clean tungsten (110) surface, reaction Hf(NEtMe)4 → Hf(NEtMe)3* + NEtMe* (Hf(NEtMe)4 = tetrakis(ethylmethylamido)hafnium), supercell area of 1.13 nm² / r2SCAN+rVV10 (remark: crowded by its periodic images) / q_Bader of the reacting W atom at the transition state: 0.00 e / q_Bader of the reacting Hf atom at the transition state: 2.14 e / q_Bader of the reacting N atom at the transition state: -1.23 e
hydroxylated monoclinic ZrO2(-111), with 4.5 bridging OH per nm², reaction [C4H8O]H* + Ru(EtCp)2 → [C4H8O]Ru(EtCp)* + EtCpH (Ru(EtCp)2 = bis(ethylcyclopentadienyl)ruthenium) at a full inhibitor layer of butanal (bound by butanal + H* → C4H9O*; 3.0 per nm²), 1.33 nm² cell, gas at 10 Pa / transition-state theory on rev-vdW-DF2//r2SCAN+rVV10 (remark: not checked against measurements; from a constrained structure, not a true saddle; the separated products may be too high; with estimated vibrations) / log10 of net reaction events per site per second at 150 °C, disregarding competing reactions: -19.3 / log10 of net reaction events per site per second at 250 °C, disregarding competing reactions: -16.0 / log10 of net reaction events per site per second at 350 °C, disregarding competing reactions: -13.7